crystal	space group	system	method	remark	result
monoclinic (P21/c) Hf0.5Zr0.5O2 with Mg on 3.12% of the cation sites and compensating vacancies on 1.56% of the O sites	-	clamped to the polar phase's (001) plane at +1% biaxial strain, in its own lowest orientation, one quasi-random Zr16Hf15MgO63 cell	DFT (LDA)	not checked against measurements	energy relative to the polar Pca21 film -43.0 meV per formula unit
magnesium oxide (MgO)	Fm-3m	pair made of H in an interstitial position and a Na substitutional on Mg (H_i–Na_Mg), charge 0, atom: Mg with 6 O at 1.98 to 2.29 Å and 1 H at 2.00 Å, 2.0 Å from the defect	HSE06 ΔSCF on r2SCAN geometries	such values missed their lab check, which had only other elements; the frozen core may make Mg's shifts 10 to 20% too large	core-level Mg 2p binding-energy shift (relative to the perfect crystal) 0.30 eV
reaction AlH2(EtCp)* → AlH2* + (EtCp)* on Al-terminated NiAl(100)	-	-	RPBE//rev-vdW-DF2	the barrier may be far too high, as the top wasn't joined to the reactant; no saddle, as the path falls straight to the products	energy of the proposed path's top relative to the gas-phase reactant -1.58 eV
H_i in a-In-Mg-Zn-O (In:Mg:Zn = 3:1:2)	-	charge -1, with H bonded to Zn at 1.80 Å, In at 2.02 Å, Mg at 2.28 Å, and 2.53 Å from the nearest O	DFT-r2SCAN	a learned potential made the glass; this method's wavenumbers just missed their lab check	highest harmonic wavenumber of H 1151 cm-1; Bader charge of H -0.53 e
Ru/o-Hf0.5Zr0.5O2/Ru stack in short circuit ((111)-oriented Pca2_1 film, (0001)-oriented metal)	-	6 cation planes thick, ordered alloy, hcp Ru strained to fit the film, abrupt single-domain model, polarization counted from cubic fluorite, with Mo in place of all the outermost cations and 1 O added for each outermost cation at its top interface, at the top electrode	spin-polarized r2SCAN+rVV10 on geometries relaxed without spin	the same calculation in r2SCAN+rVV10 missed its lab check; rough, as the potential in the film isn't linear; includes any change in the interface's bonding	change in the electron barrier on polarization switching (pointing away from the electrode minus toward it) 0.11 eV
substitutional zinc on an tantalum site in a-TaB2	-	mean across local environments, one per site	DFT-r2SCAN	not checked against measurements; a learned potential made the glass; only 1 site gave a value; sites were chosen for an easy hop of the host's atom	activation energy of the vacancy hop relative to Ta's own (barrier difference less binding) -2.07 eV
reaction SiH3Cl* → SiH2Cl* + H* on Si-terminated MnP-type RhSi(011) (axes b < a < c) precovered with 15.2 F per nm²	-	surface cell area 1.58 nm²	r2SCAN+rVV10//rev-vdW-DF2	the same calculation in rev-vdW-DF2 missed its lab check on clean surfaces' barriers; the layer has a lower arrangement that the search missed; the surface itself rearranges; counts from the reactant's rearranged layer; the top may be too high, as its layer is in a higher form than the reactant's; may include a further rebuilding of the surface; the layer is metastable; a lower path, on which other bonds change too, may exist; only an estimate, as no saddle converged; a reactant or product has no intact minimum; it binds differently on the clean surface	energy of the transition state less that on the clean surface, both relative to the gas 1.87 eV
β-Si3N4(0001) functionalized with 6.0 NH2 and 6.0 NH per square nanometer	-	reaction N-GaMe2* + NH3 + NH3 → N-GaMe(NH2)* + CH4 + NH3 (co-reactant's ligand exchange; following N-H* + GaMe3 → N-GaMe2* + CH4; the grafted Ga is bonded to one N and one NH2 of the surface), 1.50 nm² supercell	RPBE//r2SCAN+rVV10	not checked against measurements; other bonds change too	reaction energy (from the separated reactants to the separated products) -1.16 eV; desorption energy of both gaseous products -0.45 eV
bare ruthenium (0001) substrate	-	band of the bend of CH bonded to two C and N (mixed with the rock of CH3 bonded to C; the lower in wavenumber of 2 such; 2 modes per cell) at the reacting site after the step SiH3(NiPr2) → SiH3* + NiPr2*, cell area 1.0 nm²	DFT-PBEsol	such values missed their lab check in r2SCAN+rVV10; the product may have lower forms	harmonic wavenumber (intensity-weighted mean) 1191 cm-1
alpha-aluminum oxide	R-3c	pair made of a Zn substitutional on Al and a Ga substitutional on Al (Zn_Al–Ga_Al), charge +1, spin 1, about C1 symmetry, nucleus: Zn with 6 O at 1.92 to 2.23 Å, part of the defect, 2.23 Å from the atom with the most spin	r2SCAN on HSE06 geometries	HSE06, which gave the structure, may spread the hole too far; the isotropic part lacks core polarization	isotropic ⁶⁷Zn hyperfine coupling a -44.6 MHz; axial ⁶⁷Zn hyperfine coupling b (A∥ = a + 2b) -3.64 MHz
bare Co(0001) slab	-	surface Co atom (bonded to H and 9 Co; level with the adsorbate-free surface's top heavy atom; one of 2 alike) beside the adsorbed product of the step B2H6 → H* + B2H5* (B2H6 dissociates at its B-H bond), adsorbate coverage of 1.19 per nm²	r2SCAN on r2SCAN+rVV10 geometries	the product may have lower forms	Bader charge of Co (ground state) 0.06 e; Bader charge of Co (with the core hole, counting its charge) -0.06 e; local spin moment of Co (ground state) 1.82 μB; local spin moment of Co (with the core hole) 0.48 μB
clean (110) surface of GaAs	-	C atom (in C2H5; bonded to 2 H and C, and to Ga of the surface) of reacted GaEt3 (split into C4H10Ga (on As) and C2H5 (on Ga)), adsorbate coverage of 0.74 per nm²	r2SCAN on r2SCAN+rVV10 geometries	other products may be lower	Bader charge of C (ground state) -0.30 e; Bader charge of C (with the core hole, counting its charge) -1.15 e; adsorbate's gain of Bader electrons with the core hole (which overstates the charge transfer) 0.41
substitutional Si on the Se site in freestanding GaSe monolayer	-	-	DFT-HSE06	a lower bound, as the guest's own compounds aren't counted; not checked against measurements	formation energy when neutral (Ga-rich, with Si from diamond-structure Si) 1.54 eV; formation energy when neutral (Se-rich, with Si from diamond-structure Si) 2.96 eV
B- and P-doped silica glass with B:P:Si = 3:2:14 (simulated as Si28B6P4O75)	-	reaction P-O + HBr → P-Br + H-O of one molecule with one P-O bond, local geometry of one 1.56 Å bond selected for an energetically low transition state: target P linked to 4 O, outgoing O to 1 B and 1 P at 110° relative to the reacting bond	r2SCAN+rVV10	this method missed its lab check on reaction energies; the glass is a bond-switching model; other bonds change too; includes a lasting rearrangement of the glass	reaction energy (from the free gas and the empty glass, negative if favourable) 0.52 eV
wurtzite aluminum nitride	P6_3mc	Pd substitutional on Al (Pd_Al), charge 0, spin 3/2, about C3v symmetry, nucleus: N with 4 Al at 1.89 to 1.91 Å, 3.07 Å from the atom with the most spin	r2SCAN on HSE06 geometries	in a test radical the isotropic part was over 25% off the all-electron value	isotropic ¹⁴N hyperfine coupling a 1.67 MHz; axial ¹⁴N hyperfine coupling b (A∥ = a + 2b) 0.44 MHz
perovskite SrZrO3 with 1 Ga for Zr and 1 interstitial H in 8 formula units	-	lowest arrangement found, stress-free, space group P1, pseudocubic axes a ≤ b ≤ c, single domain at 0 K and fixed strain	DFT-PBEsol	the same calculation in r2SCAN+rVV10 missed its lab check; the cell is polar, so this may be a frozen ferroelectric's response	lowest principal static permittivity 29.8; middle principal static permittivity 32.1; highest principal static permittivity 42.3